We ran HSE06+SOC on conduction electrons in stannite Cu₂CdGeTe₄ and found that its Seebeck coefficient at 900 K (doping 1e+18 per cm³) is -162 μV/K, its Seebeck coefficient at 900 K (doping 1e+19 per cm³) is -305 μV/K, its Seebeck coefficient at 900 K (doping 1e+20 per cm³) is -158 μV/K and its Seebeck coefficient at 900 K (doping 1e+21 per cm³) is -54 μV/K.
We ran r2SCAN+SOC on electrons in HfSe2 [R-3m] (remark: The undoped crystal's own electrons and holes change the coefficient by 10 μV/K or more up to 10¹⁸ per cm³ at 600 K and up to 10¹⁹ at 900 K, and the second set's often at heavier doping and lower temperature too. Those values hang on the gap, and on giving electrons and holes the same relaxation time. r2SCAN usually makes a gap too narrow. HSE06 gives these bands a gap of 0.83 eV) and found that its Seebeck coefficient at 900 K (doping 1e+18 per cm³) is -94 μV/K, its Seebeck coefficient at 900 K (doping 1e+19 per cm³) is -346 μV/K, its Seebeck coefficient at 900 K (doping 1e+20 per cm³) is -292 μV/K and its Seebeck coefficient at 900 K (doping 1e+21 per cm³) is -125 μV/K.
We ran HSE06+SOC on conduction electrons in Hf₂ON₂ [I4/mmm, no. 139] and found that its Seebeck coefficient at 900 K (doping 1e+18 per cm³) is -596 μV/K, its Seebeck coefficient at 900 K (doping 1e+19 per cm³) is -398 μV/K, its Seebeck coefficient at 900 K (doping 1e+20 per cm³) is -201 μV/K and its Seebeck coefficient at 900 K (doping 1e+21 per cm³) is -41 μV/K.
We ran r2SCAN+SOC on electrons in zircon-type ScAsO4 [I41/amd] and found that its Seebeck coefficient at 900 K (doping 1e+18 per cm³) is -616 μV/K, its Seebeck coefficient at 900 K (doping 1e+19 per cm³) is -420 μV/K, its Seebeck coefficient at 900 K (doping 1e+20 per cm³) is -240 μV/K and its Seebeck coefficient at 900 K (doping 1e+21 per cm³) is -112 μV/K.
We ran HSE06+SOC on conduction electrons in MgS₂O₇ [P-1, no. 2] and found that its Seebeck coefficient at 900 K (doping 1e+18 per cm³) is -571 μV/K, its Seebeck coefficient at 900 K (doping 1e+19 per cm³) is -374 μV/K and its Seebeck coefficient at 900 K (doping 1e+20 per cm³) is -187 μV/K.
We ran r2SCAN+SOC on conduction electrons in BaAs₂P [C2/m, no. 12] (remark: The undoped crystal's own electrons and holes change the coefficient by 10 μV/K or more up to 10¹⁸ per cm³ at 600 K and up to 10¹⁹ at 900 K, and the second set's often at heavier doping and lower temperature too. Those values hang on the gap, and on giving electrons and holes the same relaxation time. r2SCAN usually makes a gap too narrow. HSE06 gives these bands a gap of 0.91 eV) and found that its Seebeck coefficient at 900 K (doping 1e+18 per cm³) is -248 μV/K, its Seebeck coefficient at 900 K (doping 1e+19 per cm³) is -364 μV/K, its Seebeck coefficient at 900 K (doping 1e+20 per cm³) is -203 μV/K and its Seebeck coefficient at 900 K (doping 1e+21 per cm³) is -93 μV/K.
When p-type carriers in antiperovskite Ni₃InN is calculated with r2SCAN+SOC (remark: The undoped crystal's own electrons and holes change the coefficient by 10 μV/K or more up to 10²¹ per cm³ at 300 K, up to 10²¹ at 600 K and up to 10²¹ at 900 K, and the second set's often at heavier doping and lower temperature too. Those values hang on the overlap, and on giving electrons and holes the same relaxation time. r2SCAN can close a real gap. HSE06 gives these bands no gap), the Seebeck coefficient at 900 K (doping 1e+18 per cm³) is 12 μV/K, the Seebeck coefficient at 900 K (doping 1e+19 per cm³) is 12 μV/K, the Seebeck coefficient at 900 K (doping 1e+20 per cm³) is 12 μV/K and the Seebeck coefficient at 900 K (doping 1e+21 per cm³) is 14 μV/K.
When conduction electrons in BaAgP [P6₃/mmc, no. 194] is calculated with HSE06+SOC, the Seebeck coefficient at 900 K (doping 1e+18 per cm³) is -113 μV/K, the Seebeck coefficient at 900 K (doping 1e+19 per cm³) is -483 μV/K, the Seebeck coefficient at 900 K (doping 1e+20 per cm³) is -312 μV/K and the Seebeck coefficient at 900 K (doping 1e+21 per cm³) is -152 μV/K.
When conduction electrons in NaBa₂IO₆ [Fm-3m, no. 225] is calculated with r2SCAN+SOC, the Seebeck coefficient at 900 K (doping 1e+18 per cm³) is -555 μV/K, the Seebeck coefficient at 900 K (doping 1e+19 per cm³) is -358 μV/K and the Seebeck coefficient at 900 K (doping 1e+20 per cm³) is -174 μV/K.
We ran r2SCAN+SOC on electrons in Y3NbO7 [P-1] and found that its Seebeck coefficient at 900 K (doping 1e+18 per cm³) is -763 μV/K, its Seebeck coefficient at 900 K (doping 1e+19 per cm³) is -564 μV/K, its Seebeck coefficient at 900 K (doping 1e+20 per cm³) is -367 μV/K and its Seebeck coefficient at 900 K (doping 1e+21 per cm³) is -174 μV/K.
We ran HSE06+SOC on conduction electrons in Sc₂Te₃ [Fddd, no. 70] and found that its Seebeck coefficient at 900 K (doping 1e+18 per cm³) is -9 μV/K, its Seebeck coefficient at 900 K (doping 1e+19 per cm³) is -109 μV/K, its Seebeck coefficient at 900 K (doping 1e+20 per cm³) is -226 μV/K and its Seebeck coefficient at 900 K (doping 1e+21 per cm³) is -82 μV/K.
We ran r2SCAN+SOC on p-type carriers in AgHg₂InS₄ [Cm, no. 8] (remark: The undoped crystal's own electrons and holes change the coefficient by 10 μV/K or more up to 10¹⁹ per cm³ at 300 K, up to 10²⁰ at 600 K and up to 10²⁰ at 900 K, and the second set's often at heavier doping and lower temperature too. Those values, of which some even have their sign reversed, hang on the gap, and on giving electrons and holes the same relaxation time. r2SCAN usually makes a gap too narrow. HSE06 gives these bands a gap of 0.68 eV) and found that its Seebeck coefficient at 900 K (doping 1e+18 per cm³) is -73 μV/K, its Seebeck coefficient at 900 K (doping 1e+19 per cm³) is -42 μV/K, its Seebeck coefficient at 900 K (doping 1e+20 per cm³) is 182 μV/K and its Seebeck coefficient at 900 K (doping 1e+21 per cm³) is 117 μV/K.
We ran r2SCAN+SOC on conduction electrons in As [Cmce, no. 64] (remark: The undoped crystal's own electrons and holes change the coefficient by 10 μV/K or more up to 10¹⁸ per cm³ at 300 K, up to 10¹⁹ at 600 K and up to 10²⁰ at 900 K, and the second set's often at heavier doping and lower temperature too. Those values hang on the gap, and on giving electrons and holes the same relaxation time. r2SCAN usually makes a gap too narrow. HSE06 gives these bands a gap of 0.28 eV) and found that its Seebeck coefficient at 900 K (doping 1e+18 per cm³) is -61 μV/K, its Seebeck coefficient at 900 K (doping 1e+19 per cm³) is -98 μV/K, its Seebeck coefficient at 900 K (doping 1e+20 per cm³) is -174 μV/K and its Seebeck coefficient at 900 K (doping 1e+21 per cm³) is -102 μV/K.
When p-type carriers in CsAuSe₃ [C2/c, no. 15] is calculated with HSE06+SOC, the Seebeck coefficient at 900 K (doping 1e+18 per cm³) is 701 μV/K, the Seebeck coefficient at 900 K (doping 1e+19 per cm³) is 503 μV/K, the Seebeck coefficient at 900 K (doping 1e+20 per cm³) is 310 μV/K and the Seebeck coefficient at 900 K (doping 1e+21 per cm³) is 144 μV/K.
When conduction electrons in CaSn₄Se₅ [Immm, no. 71] is calculated with r2SCAN+SOC (remark: The undoped crystal's own electrons and holes change the coefficient by 10 μV/K or more up to 10¹⁸ per cm³ at 300 K, up to 10¹⁹ at 600 K and up to 10²⁰ at 900 K, and the second set's often at heavier doping and lower temperature too. Those values, of which some even have their sign reversed, hang on the gap, and on giving electrons and holes the same relaxation time. r2SCAN usually makes a gap too narrow. HSE06 gives these bands a gap of 0.23 eV), the Seebeck coefficient at 900 K (doping 1e+18 per cm³) is 36 μV/K, the Seebeck coefficient at 900 K (doping 1e+19 per cm³) is -36 μV/K, the Seebeck coefficient at 900 K (doping 1e+20 per cm³) is -191 μV/K and the Seebeck coefficient at 900 K (doping 1e+21 per cm³) is -92 μV/K.
When conduction electrons in BaHfN₂ [P4/nmm, no. 129] is calculated with HSE06+SOC, the Seebeck coefficient at 900 K (doping 1e+18 per cm³) is -572 μV/K, the Seebeck coefficient at 900 K (doping 1e+19 per cm³) is -374 μV/K, the Seebeck coefficient at 900 K (doping 1e+20 per cm³) is -186 μV/K and the Seebeck coefficient at 900 K (doping 1e+21 per cm³) is -83 μV/K.
When conduction electrons in RbVO₂(IO₃)₂ [P-1, no. 2] is calculated with HSE06+SOC (remark: The electrons are so heavy that they may hop rather than move in bands, which the calculation assumes), the Seebeck coefficient at 900 K (doping 1e+18 per cm³) is -785 μV/K, the Seebeck coefficient at 900 K (doping 1e+19 per cm³) is -587 μV/K, the Seebeck coefficient at 900 K (doping 1e+20 per cm³) is -388 μV/K and the Seebeck coefficient at 900 K (doping 1e+21 per cm³) is -188 μV/K.
We ran HSE06+SOC on conduction electrons in C₁₆H₁₄K₂N₆O₅ [C2, no. 5] and found that its Seebeck coefficient at 900 K (doping 1e+18 per cm³) is -697 μV/K, its Seebeck coefficient at 900 K (doping 1e+19 per cm³) is -498 μV/K, its Seebeck coefficient at 900 K (doping 1e+20 per cm³) is -300 μV/K and its Seebeck coefficient at 900 K (doping 1e+21 per cm³) is -99 μV/K.
We ran HSE06+SOC on p-type carriers in Li₃(TeO₃)(OH) [P2₁/m, no. 11] and found that its Seebeck coefficient at 900 K (doping 1e+18 per cm³) is 776 μV/K, its Seebeck coefficient at 900 K (doping 1e+19 per cm³) is 578 μV/K, its Seebeck coefficient at 900 K (doping 1e+20 per cm³) is 380 μV/K and its Seebeck coefficient at 900 K (doping 1e+21 per cm³) is 188 μV/K.
We ran HSE06+SOC on holes in BaNb2O3(PO4)2 [R-3m] and found that its Seebeck coefficient at 900 K (doping 1e+18 per cm³) is 825 μV/K, its Seebeck coefficient at 900 K (doping 1e+19 per cm³) is 626 μV/K, its Seebeck coefficient at 900 K (doping 1e+20 per cm³) is 428 μV/K and its Seebeck coefficient at 900 K (doping 1e+21 per cm³) is 229 μV/K.
When electrons in CdSnAsP [Cc] is calculated with HSE06+SOC, the Seebeck coefficient at 900 K (doping 1e+18 per cm³) is -293 μV/K and the Seebeck coefficient at 900 K (doping 1e+19 per cm³) is -133 μV/K.
We ran HSE06+SOC on electrons in SrBi6V4O20 [P-1] (remark: The electrons are so heavy that they may hop rather than move in bands, which the calculation assumes) and found that its Seebeck coefficient at 900 K (doping 1e+18 per cm³) is -772 μV/K, its Seebeck coefficient at 900 K (doping 1e+19 per cm³) is -574 μV/K, its Seebeck coefficient at 900 K (doping 1e+20 per cm³) is -375 μV/K and its Seebeck coefficient at 900 K (doping 1e+21 per cm³) is -175 μV/K.
We ran HSE on conduction electrons in perovskite HoScO₃ and found that its Seebeck coefficient at 900 K (doping 1e+18 per cm³) is -865 μV/K, its Seebeck coefficient at 900 K (doping 1e+19 per cm³) is -667 μV/K, its Seebeck coefficient at 900 K (doping 1e+20 per cm³) is -469 μV/K and its Seebeck coefficient at 900 K (doping 1e+21 per cm³) is -271 μV/K.
When conduction electrons in half-Heusler TaRhSn is calculated with HSE06+SOC, the Seebeck coefficient at 900 K (doping 1e+18 per cm³) is -638 μV/K, the Seebeck coefficient at 900 K (doping 1e+19 per cm³) is -441 μV/K, the Seebeck coefficient at 900 K (doping 1e+20 per cm³) is -253 μV/K and the Seebeck coefficient at 900 K (doping 1e+21 per cm³) is -124 μV/K.
We ran r2SCAN+SOC on p-type carriers in TbSb [Fm-3m, no. 225] (remark: The undoped crystal's own electrons and holes change the coefficient by 10 μV/K or more up to 10²¹ per cm³ at 300 K, up to 10²¹ at 600 K and up to 10²¹ at 900 K, and the second set's often at heavier doping and lower temperature too. Those values, of which some even have their sign reversed, hang on the overlap, and on giving electrons and holes the same relaxation time. r2SCAN can close a real gap. In the DFT code and without spin-orbit coupling, HSE06 gives these bands no gap) and found that its Seebeck coefficient at 900 K (doping 1e+18 per cm³) is -18 μV/K, its Seebeck coefficient at 900 K (doping 1e+19 per cm³) is -17 μV/K, its Seebeck coefficient at 900 K (doping 1e+20 per cm³) is -16 μV/K and its Seebeck coefficient at 900 K (doping 1e+21 per cm³) is 11 μV/K.
We ran HSE06+SOC on holes in Bi2MgSnO6 [R3] and found that its Seebeck coefficient at 900 K (doping 1e+18 per cm³) is 836 μV/K, its Seebeck coefficient at 900 K (doping 1e+19 per cm³) is 638 μV/K, its Seebeck coefficient at 900 K (doping 1e+20 per cm³) is 439 μV/K and its Seebeck coefficient at 900 K (doping 1e+21 per cm³) is 242 μV/K.
We ran HSE06+SOC on p-type carriers in La₃SbO₃ [C2/m, no. 12] and found that its Seebeck coefficient at 900 K (doping 1e+18 per cm³) is 667 μV/K, its Seebeck coefficient at 900 K (doping 1e+19 per cm³) is 474 μV/K, its Seebeck coefficient at 900 K (doping 1e+20 per cm³) is 278 μV/K and its Seebeck coefficient at 900 K (doping 1e+21 per cm³) is 81 μV/K.
We ran HSE06+SOC on p-type carriers in 3R-AgGaO₂ and found that its Seebeck coefficient at 900 K (doping 1e+18 per cm³) is 817 μV/K, its Seebeck coefficient at 900 K (doping 1e+19 per cm³) is 618 μV/K, its Seebeck coefficient at 900 K (doping 1e+20 per cm³) is 420 μV/K and its Seebeck coefficient at 900 K (doping 1e+21 per cm³) is 224 μV/K.
When conduction electrons in Ba₂Se₃S [P1, no. 1] is calculated with HSE06+SOC, the Seebeck coefficient at 900 K (doping 1e+18 per cm³) is -687 μV/K, the Seebeck coefficient at 900 K (doping 1e+19 per cm³) is -489 μV/K, the Seebeck coefficient at 900 K (doping 1e+20 per cm³) is -290 μV/K and the Seebeck coefficient at 900 K (doping 1e+21 per cm³) is -95 μV/K.
We ran r2SCAN+SOC on electrons in BaB12H12 [P31c] and found that its Seebeck coefficient at 900 K (doping 1e+18 per cm³) is -773 μV/K, its Seebeck coefficient at 900 K (doping 1e+19 per cm³) is -575 μV/K, its Seebeck coefficient at 900 K (doping 1e+20 per cm³) is -380 μV/K and its Seebeck coefficient at 900 K (doping 1e+21 per cm³) is -202 μV/K.
We ran HSE06+SOC on p-type carriers in rhombohedral BiI₃ and found that its Seebeck coefficient at 900 K (doping 1e+18 per cm³) is 756 μV/K, its Seebeck coefficient at 900 K (doping 1e+19 per cm³) is 558 μV/K, its Seebeck coefficient at 900 K (doping 1e+20 per cm³) is 360 μV/K and its Seebeck coefficient at 900 K (doping 1e+21 per cm³) is 162 μV/K.
When p-type carriers in Y₃MgAlS₇ [P6₃, no. 173] is calculated with HSE06+SOC, the Seebeck coefficient at 900 K (doping 1e+18 per cm³) is 679 μV/K, the Seebeck coefficient at 900 K (doping 1e+19 per cm³) is 481 μV/K, the Seebeck coefficient at 900 K (doping 1e+20 per cm³) is 287 μV/K and the Seebeck coefficient at 900 K (doping 1e+21 per cm³) is 113 μV/K.